First-principles data

When Na3Cr2Ti3O10 [P2/m] is calculated with r2SCAN+U, the volume is 11.0 Å³/atom.
We ran DFT (r2SCAN) on Ag2V3PoS6 [P-62m] and found that its volume is 18.4 Å³/atom.
We ran DFT (r2SCAN) on Gd3CoAl3Ge2 [P-62m] and found that its largest atomic moment is 7.08 μB, its magnetisation is 0.00 T, its size of the spin polarisation at Fermi level is 0.0 % and its lead of parallel spins over the best other order is -6 meV per magnetic atom.
We ran r2SCANh on Li2CaSiO4 (lithium calcium orthosilicate) [I-42m] and found that its net moment is 0.00 μB/atom.